* CoErGe (space group P-62m): r²SCAN K0 102 GPa
* TiIrO4 (space group I-4m2): r²SCAN volume per atom 11.8 Å^3/atom